Crystal & Symmetry & Method & Average nearest-neighbor distance at the 15-coordinate Cs site [Å] \\
\hline
CsNaH$_{2}$O$_{2}$ & Pm & GGA-PBEsol & 3.241 \\